| Formula | System | Method | Remark | Result |
|---|---|---|---|---|
| amorphous indium-zinc oxide (2:1 In:Zn) | In atom (bonded to 6 O; 2.87 Å from the defect) at interstitial H (charge -1; as a hydroxyl; nearest metals Zn at 2.5 Å, In at 2.5 Å, Zn at 2.5 Å, In at 2.9 Å and Zn at 3.1 Å) | HSE06 on r2SCAN geometries | such values missed their lab check, which had only other elements; a learned potential made the glass; it may ionize in a larger cell; metals trap two of the electrons, and in HSE06 such forms are almost never as stable as charge +1 | quadrupole coupling C_Q of ¹¹⁵In -228 MHz |
| amorphous oxide with a metal composition of In:Ga:Zn = 2:3:1 | In atom (bonded to 5 O; to 6 O without the defect; 2.54 Å from the defect) at an O vacancy (charge +2; the missing O was bonded to 1 In, 2 Ga and 1 Zn; nearest metals Zn at 2.2 Å, Ga at 2.3 Å, Ga at 2.3 Å, In at 2.5 Å and Ga at 3.3 Å) | LAK on r2SCAN geometries | such values missed their lab check, which had only other elements; a learned potential made the glass; includes a lasting rearrangement of the glass | quadrupole coupling C_Q of ¹¹⁵In 255 MHz |
| amorphous indium-zinc oxide (1:5 In:Zn) | In atom (bonded to 5 O; to 6 O without the defect; 2.49 Å from the defect) at an O vacancy (charge +2; the missing O was bonded to 2 In and 2 Zn; nearest metals In at 2.4 Å, In at 2.5 Å, Zn at 2.6 Å, Zn at 2.6 Å and Zn at 3.4 Å) | LAK on r2SCAN geometries | such values missed their lab check, which had only other elements; a learned potential made the glass | quadrupole coupling C_Q of ¹¹⁵In -247 MHz |
| amorphous oxide with a metal composition of In:Ga:Zn = 2:1:2 | In atom (with a share of the trapped electrons; neighbours O at 2.07, 2.12, 2.27 and 2.43 Å; nearest metal Zn at 2.56 Å; 2.67 Å from the defect) at interstitial H (charge -1; as a hydroxyl; nearest metals Zn at 2.4 Å, Zn at 2.5 Å, In at 2.7 Å, In at 2.9 Å and In at 3.0 Å) | LAK on r2SCAN geometries | such values missed their lab check, which had only other elements; a learned potential made the glass; it may ionize in a larger cell; metals trap two of the electrons, and in HSE06 such forms are almost never as stable as charge +1; includes a lasting rearrangement of the glass; the sign means little, as η is near 1 | quadrupole coupling C_Q of ¹¹⁵In -326 MHz; field-gradient asymmetry η 0.89 |
| amorphous indium-zinc oxide (5:1 In:Zn) | In atom (bonded to 4 O; 3.16 Å from the defect) at two interstitial H from a split H2 (charge 0; as one H on metal and a hydroxyl; the metals nearest to either H are In at 1.8 Å, Zn at 2.3 Å, Zn at 2.4 Å, In at 2.8 Å and In at 2.8 Å) | DFT (r2SCAN) | such values missed their lab check, which had only other elements; a learned potential made the glass | quadrupole coupling C_Q of ¹¹⁵In 297 MHz; field-gradient asymmetry η 0.86 |
| amorphous oxide with a metal composition of In:Ga:Zn = 4:1:1 | In atom (bonded to 5 O; 3.99 Å from the defect) at an O vacancy (charge 0; the missing O was bonded to 4 In; nearest metals In at 1.9 Å, In at 2.2 Å, In at 2.3 Å, In at 2.7 Å and In at 3.9 Å) | HSE06 on r2SCAN geometries | such values missed their lab check, which had only other elements; a learned potential made the glass | quadrupole coupling C_Q of ¹¹⁵In 262 MHz |
| amorphous In-Ga-Zn oxide (In:Ga:Zn = 3:2:1) | In atom (bonded to 6 O; 3.12 Å from the defect) at an O vacancy holding one H (charge +1; as H on metal; the missing O was bonded to 2 In, 1 Ga and 1 Zn; nearest metals Ga at 1.9 Å, Zn at 2.1 Å, In at 2.3 Å, In at 2.7 Å and In at 3.2 Å) | HSE06 on r2SCAN geometries | such values missed their lab check, which had only other elements; a learned potential made the glass; the sign means little, as η is near 1 | quadrupole coupling C_Q of ¹¹⁵In 289 MHz |
| amorphous indium-gallium oxide (1:2 In:Ga) | In atom (bonded to 6 O at 2.10 to 2.36 Å), defect-free, quenched sample 6 | HSE06 on r2SCAN geometries | such values missed their lab check, which had only other elements; a learned potential made the glass | quadrupole coupling C_Q of ¹¹⁵In 286 MHz |
| amorphous indium-gallium oxide (3:1 In:Ga) | In atom (bonded to 6 O; 3.69 Å from the defect) at interstitial H (charge -1; as H on metal; nearest metals In at 1.8 Å, In at 1.9 Å, In at 2.9 Å, In at 3.2 Å and In at 3.3 Å) | HSE06 on r2SCAN geometries | such values missed their lab check, which had only other elements; a learned potential made the glass; usually not the lowest form at this charge | quadrupole coupling C_Q of ¹¹⁵In -243 MHz |
| amorphous indium-zinc oxide (1:1 In:Zn) | In atom (bonded to 5 O; 3.95 Å from the defect) at interstitial H (charge -1; as a hydroxyl; nearest metals Zn at 2.5 Å, In at 2.6 Å, In at 2.8 Å, Zn at 2.8 Å and In at 3.5 Å) | HSE06 on r2SCAN geometries | such values missed their lab check, which had only other elements; a learned potential made the glass; it may ionize in a larger cell; metals trap two of the electrons, and in HSE06 such forms are almost never as stable as charge +1; includes a lasting rearrangement of the glass | quadrupole coupling C_Q of ¹¹⁵In 179 MHz |
| amorphous indium-gallium oxide (2:1 In:Ga) | In atom (bonded to 7 O; 3.80 Å from the defect) at an O vacancy holding one H (charge -1; as H on metal; the missing O was bonded to 1 In and 2 Ga; nearest metals Ga at 1.7 Å, Ga at 1.9 Å, In at 1.9 Å, In at 3.2 Å and In at 3.3 Å) | LAK on r2SCAN geometries | such values missed their lab check, which had only other elements; a learned potential made the glass; it may ionize in a larger cell; metals trap two of the electrons, and in HSE06 such forms are almost never as stable as charge +1 | quadrupole coupling C_Q of ¹¹⁵In 153 MHz |
| amorphous oxide with a metal composition of In:Ga:Zn = 2:1:1 | In atom (bonded to 5 O; 3.23 Å from the defect) at an O vacancy with one H 2.3 Å away (charge -1; as H on metal; the missing O was bonded to 1 In and 2 Ga; the metals nearest to the vacant site are Ga at 1.7 Å, In at 1.7 Å, Ga at 2.2 Å, Zn at 3.2 Å and In at 3.2 Å) | HSE06 on r2SCAN geometries | such values missed their lab check, which had only other elements; a learned potential made the glass; it may ionize in a larger cell; metals trap two of the electrons, and in HSE06 such forms are almost never as stable as charge +1 | quadrupole coupling C_Q of ¹¹⁵In 200 MHz |
| amorphous oxide with a metal composition of In:Ga:Zn = 3:1:1 | In atom (bonded to 5 O; to 6 O without the defect; 2.37 Å from the defect) at an O vacancy (charge +2; the missing O was bonded to 3 In and 1 Zn; nearest metals In at 2.2 Å, In at 2.4 Å, Zn at 2.7 Å, In at 2.7 Å and Zn at 2.9 Å) | HSE06 on r2SCAN geometries | such values missed their lab check, which had only other elements; a learned potential made the glass | quadrupole coupling C_Q of ¹¹⁵In -129 MHz |
| amorphous indium-gallium oxide (1:5 In:Ga) | In atom (bonded to 4 O; 3.30 Å from the defect) at interstitial H (charge -1; as a hydroxyl; nearest metals Ga at 2.5 Å, Ga at 2.5 Å, Ga at 2.6 Å, Ga at 2.6 Å and Ga at 2.9 Å) | HSE06 on r2SCAN geometries | such values missed their lab check, which had only other elements; a learned potential made the glass; metals trap two of the electrons, and in HSE06 such forms are almost never as stable as charge +1; includes a lasting rearrangement of the glass | quadrupole coupling C_Q of ¹¹⁵In -240 MHz |
| amorphous indium-zinc oxide (1:2 In:Zn) | In atom (bonded to 5 O; to 6 O without the defect; 2.71 Å from the defect) at an O vacancy (charge 0; the missing O was bonded to 3 In and 2 Zn; nearest metals Zn at 1.6 Å, In at 1.9 Å, In at 2.4 Å, Zn at 2.4 Å and In at 2.7 Å) | HSE06 on r2SCAN geometries | such values missed their lab check, which had only other elements; a learned potential made the glass; includes a lasting rearrangement of the glass | quadrupole coupling C_Q of ¹¹⁵In -313 MHz |
| amorphous oxide with a metal composition of In:Ga:Zn = 2:1:3 | In atom (bonded to 5 O; 3.20 Å from the defect) at interstitial H (charge +1; as a hydroxyl; nearest metals In at 2.6 Å, Ga at 2.6 Å, In at 2.7 Å, In at 3.1 Å and In at 3.2 Å) | HSE06 on r2SCAN geometries | such values missed their lab check, which had only other elements; a learned potential made the glass; includes a lasting rearrangement of the glass | quadrupole coupling C_Q of ¹¹⁵In -224 MHz |
| amorphous oxide with a metal composition of In:Ga:Zn = 4:2:3 | In atom (bonded to 5 O; 2.83 Å from the defect) at interstitial H (charge -1; as a hydroxyl; nearest metals Zn at 2.4 Å, In at 2.7 Å, In at 2.8 Å, In at 2.8 Å and Ga at 3.4 Å) | LAK on r2SCAN geometries | such values missed their lab check, which had only other elements; a learned potential made the glass; it may ionize in a larger cell; metals trap two of the electrons, and in HSE06 such forms are almost never as stable as charge +1; includes a lasting rearrangement of the glass; the sign means little, as η is near 1 | quadrupole coupling C_Q of ¹¹⁵In 111 MHz |
| amorphous In-Ga-Zn oxide (In:Ga:Zn = 1:3:2) | In atom (bonded to 5 O and 1 H; to 5 O without the defect; 2.29 Å from the defect) at interstitial H (charge -1; as H on metal; nearest metals In at 1.8 Å, In at 2.3 Å, Ga at 2.4 Å, Ga at 2.7 Å and Ga at 3.1 Å) | LAK on r2SCAN geometries | such values missed their lab check, which had only other elements; a learned potential made the glass; usually not the lowest form at this charge; includes a lasting rearrangement of the glass | quadrupole coupling C_Q of ¹¹⁵In 218 MHz |
| amorphous indium-zinc oxide (1:3 In:Zn) | In atom (bonded to 5 O at 2.07 to 2.26 Å), defect-free, quenched sample 7 | HSE06 on r2SCAN geometries | such values missed their lab check, which had only other elements; a learned potential made the glass | quadrupole coupling C_Q of ¹¹⁵In -209 MHz |
| amorphous In-Ga-Zn oxide (In:Ga:Zn = 1:2:1) | In atom (bonded to 5 O; 3.35 Å from the defect) at interstitial H (charge -1; as H on metal; nearest metals Zn at 1.7 Å, Ga at 1.9 Å, Zn at 2.4 Å, Ga at 2.5 Å and In at 3.4 Å) | DFT (r2SCAN) | such values missed their lab check, which had only other elements; a learned potential made the glass; usually not the lowest form at this charge | quadrupole coupling C_Q of ¹¹⁵In 213 MHz; field-gradient asymmetry η 0.46 |
| amorphous oxide with a metal composition of In:Ga:Zn = 10:1:1 | In atom (bonded to 5 O; 4.00 Å from the defect) at interstitial H (charge -1; as a hydroxyl; nearest metals In at 2.6 Å, In at 2.6 Å, In at 2.7 Å, In at 2.8 Å and In at 3.1 Å) | LAK on r2SCAN geometries | such values missed their lab check, which had only other elements; a learned potential made the glass; it may ionize in a larger cell; metals trap two of the electrons, and in HSE06 such forms are almost never as stable as charge +1 | quadrupole coupling C_Q of ¹¹⁵In 259 MHz |
| amorphous oxide with a metal composition of In:Ga:Zn = 1:4:1 | In atom (bonded to 6 O; 2.91 Å from the defect) at interstitial H (charge -1; as H on metal; nearest metals Ga at 1.5 Å, Ga at 2.6 Å, Ga at 2.6 Å, In at 2.9 Å and Zn at 3.2 Å) | DFT (r2SCAN) | such values missed their lab check, which had only other elements; a learned potential made the glass; usually not the lowest form at this charge; includes a lasting rearrangement of the glass | quadrupole coupling C_Q of ¹¹⁵In -132 MHz; field-gradient asymmetry η 0.84 |
| amorphous oxide with a metal composition of In:Ga:Zn = 1:1:2 | In atom (bonded to 6 O; 2.97 Å from the defect) at interstitial H (charge +1; as a hydroxyl; nearest metals Zn at 2.4 Å, Zn at 2.6 Å, Zn at 2.8 Å, Ga at 2.9 Å and In at 3.0 Å) | LAK on r2SCAN geometries | such values missed their lab check, which had only other elements; a learned potential made the glass; includes a lasting rearrangement of the glass | quadrupole coupling C_Q of ¹¹⁵In 230 MHz |
| amorphous In-Ga-Zn oxide (In:Ga:Zn = 5:1:6) | In atom (bonded to 5 O; 3.07 Å from the defect) at interstitial H (charge +1; as a hydroxyl; nearest metals In at 2.6 Å, In at 2.6 Å, Zn at 2.7 Å, Zn at 2.7 Å and In at 3.0 Å) | DFT (r2SCAN) | such values missed their lab check, which had only other elements; a learned potential made the glass | quadrupole coupling C_Q of ¹¹⁵In 263 MHz; field-gradient asymmetry η 0.79 |